Calculated properties

Crystal & Symmetry & Case & Method & Remark & Result \\
\hline
MnCuGa & P-6m2, hexagonal & (11-20) face, 4.1 Å thick & BEEF-vdW & - & work function Φ 4.7 eV \\
FeAl & Imma & - & PBEsol+DMFT & - & largest screened d-shell local moment in the paramagnetic phase 0.944 μB; largest equal-time local magnetic moment of any d shell 1.897 μB \\
Pb2CdS3 & Immm & - & PBEsol & - & heat of formation -0.5 eV/atom \\
YSc7 & Fm-3m, cubic & - & r²SCAN & - & a-axis lattice constant 9.404 Å \\
Zn6STe5 & Pm, monoclinic & neutral Vac_Te (site 2 of 5), 24 atoms/cell & HSE06 & - & theoretical widest band gap in the vicinity of the Fermi level 1.580 eV; theoretical gap between the highest occupied and lowest unoccupied levels 1.580 eV \\
Ba2Ag & I4/mmm, tetragonal & (101) face, 11.7 Å thick & PBEsol & - & density of states N(E) averaged over approximately E_F ± 0.2 eV 1.101 states/eV per atom \\
RbLiGeF6 & P312, trigonal & - & SevenNet-l3i5 (machine-learned potential) & without LO-TO splitting & top zone-centre optical mode 565 cm-1 \\
Mg2CdZnTe4 & I-42m, tetragonal & neutral Vac_Cd, 32 atoms/cell & r2SCAN+rVV10 & doubtful: the moment doesn't fit the electron count, so bands are partly filled on this k-mesh & net spin magnetisation per cell 1.711 μB; largest atomic spin magnetic moment 0.256 μB \\
BeZn3Se4 & R3m, rhombohedral & (11-20) face, 9.7 Å thick & HISS & - & theoretical band gap E_g 3.5 eV \\
GaS (gallium(II) sulfide) & R-3m, rhombohedral & Ta_Ga, substituted fraction x = 1/14 & rVV10 & - & substitution energy E_sub 2.2 eV \\
CaMnRuSi2 & I-4m2, tetragonal & (100) face, 7.9 Å thick & r²SCAN & - & surface energy 1.8 J/m² \\
Pt3In2 & P63/mmc, hexagonal & Co_Pt, substituted fraction x = 1/24 & r²SCAN & - & a-axis lattice constant 5.607 Å; length of lattice vector c 13.82 Å; mean dopant-site bond length (CN = 11) 2.811 Å; relative change in volume per atom -0.355 % \\
Ca4Mg & I4/m & (101) surface, 11.1 Å film & r2SCAN+rVV10 & - & surface energy 0.7 J/m² \\
AgAt & F-43m & (110) surface, 7.0 Å film & r²SCAN & - & mean distance to the closest neighbouring atom 2.873 Å; slab thickness between the outermost nuclei 5.209 Å; closest atom–atom distance 2.864 Å \\
Na2TiTeO6 & R3, rhombohedral & - & LAK & - & theoretical band gap E_g 3.5 eV \\
Zr2Pd9Ge & P4/mmm & Sc substituting for Zr, 1 in 4 & HSE12s & doubtful: the average over energy may be far from the value at the Fermi level itself, and can even change the other way & density of states N(E) averaged over approximately E_F ± 0.4 eV 0.149 states/eV per atom \\
CoSeBr & C2/m, monoclinic & - & r2SCAN+rVV10 & - & a-axis lattice constant 13.17 Å; cell parameter along the b axis 3.434 Å; length of lattice vector c 6.151 Å; density ρ 5.832 g/cm³; mean distance to the closest neighbouring atom 2.371 Å; average distance between Br and its 3 nearest neighbours 2.486 Å \\
Ta2Co3Cu3 & Cm, monoclinic & - & PBEsol & - & theoretical band gap E_g 0.0 eV \\
TaCuGaAl & Pmmm, orthorhombic & neutral Ga_Cu, 32 atoms/cell & r²SCAN & - & density of states N(E) averaged over approximately E_F ± 0.4 eV 0.250 states/eV per atom \\
rocksalt thorium mononitride & - & - & r²SCAN & - & density of states N(E) averaged over approximately E_F ± 0.2 eV 0.475 states/eV per atom; mean carrier speed at the Fermi energy 7.285 10⁵ m/s \\
CaZnGa3 & I-4m2, tetragonal & (100) face, 4.2 Å thick & HSE12 & - & work function Φ 3.7 eV \\
SrY4Se5 & C2/m, monoclinic & (110) face, 7.7 Å thick & r²SCAN & - & surface energy 0.9 J/m² \\
SrNiS3 & P63/mmc, hexagonal & - & PET-MAD-S 1.6 (machine-learned potential) & - & atomic volume 20 Å³ per atom \\
V2AlN & R-3m, rhombohedral & (11-20) face, 4.3 Å thick & HSE06 & doubtful: it includes the strain energy of another functional's geometry & surface energy 2.2 J/m² \\